{"formula": "trigonal CdSr2O3", "sg": "P-3m1, No. 164", "xc": "PET-OMAD-S (machine-learned potential)", "elastic constant C44 [GPa]": 48.92, "Poisson's ratio (Voigt–Reuss–Hill average)": 0.311, "longitudinal wave speed c_L in a polycrystal [km/s]": 5.291, "transverse acoustic velocity v_T in polycrystalline form [km/s]": 2.769, "Debye characteristic temperature from elastic data [K]": 371.5}
{"formula": "monoclinic Zn2Mg3S3Se2", "sg": "Cm, No. 8", "xc": "vdW-DF2", "CBM effective mass [m0]": 0.19}
{"formula": "cubic ordered In0.75Ga0.25P", "sg": "P-43m, No. 215", "xc": "r²SCAN", "enthalpy of formation [eV atom⁻¹]": -0.39}
{"formula": "cubic barium peroxide", "sg": "Fm-3m, No. 225", "xc": "HISS+SOC", "remark": "doubtful: the run may have ended in a false, metastable or unconverged electronic or spin state", "calculated E_g [eV]": 0.00}
{"formula": "tetragonal ZnAgBaAs2", "sg": "I-4m2, No. 119", "xc": "MS-B86bl", "density of states N(E) averaged over approximately E_F ± 0.2 eV [states/eV per atom]": 0.373}
{"formula": "trigonal Ni2AuPtSi2", "sg": "P3m1, No. 156", "xc": "N12", "density of states N(E) averaged over approximately E_F ± 0.2 eV [states/eV per atom]": 0.360}
{"formula": "triclinic TlHS", "sg": "P-1, No. 2", "xc": "rVV10", "remark": "doubtful", "c [Å]": 9.988}
{"formula": "monoclinic ZrIn2F6", "sg": "C2/m, No. 12", "case": "-2% uniaxial strain along [100]", "xc": "r²SCAN", "remark": "doubtful: the cell may not be fully relaxed", "static dielectric constant κ": 22.7}
{"formula": "gallium antimonide", "case": "-1.2% biaxial strain in the (111) plane", "xc": "PBEsol on HSE06 bands + spin-orbit coupling", "isotropically averaged electron mobility μ_e at 300 K [cm²/Vs]": 15140, "mean electron mobility in the plane of strain at 300 K [cm²/Vs]": 15070, "μ_n (300 K, normal to strain plane) [cm²/Vs]": 15260, "p-type carrier mobility at 300 K (orientational average) [cm²/Vs]": 2300, "hole mobility at 300 K averaged over directions in the strained plane [cm²/Vs]": 3091, "hole mobility μ_⊥ at 300 K (perpendicular to the strain plane) [cm²/Vs]": 720.0, "lab value": "unstrained GaSb (cubic, F-43m): electron mobility 4000 cm²/(V s) (300 K); unstrained GaSb (zincblende, F-43m): hole mobility 680 cm²/(V s) (300 K, drift mobility)"}
{"formula": "orthorhombic ordered W0.5Mo1.5Ta", "sg": "Cmm2, No. 35", "xc": "PBEsol", "density of states N(E) averaged over approximately E_F ± 0.2 eV [states/eV per atom]": 0.549, "Hill-averaged shear modulus G_H [GPa]": 103.5, "Hill Young's modulus E_H [GPa]": 274.3, "unscreened plasma energy averaged over polarisation directions [eV]": 6.809, "product of resistivity and electron mean free path, averaged over directions [10⁻¹⁶ Ω m²]": 8.435, "Poisson's ratio (Voigt–Reuss–Hill average)": 0.325}
{"formula": "tetragonal Ti2Si", "sg": "I4/mcm, No. 140", "xc": "r²SCAN", "density of states N(E) averaged over approximately E_F ± 0.2 eV [states/eV per atom]": 0.444}
{"formula": "ScNbSi", "sg": "P4/nmm", "xc": "HSE06", "calculated E_g [eV]": 0.00}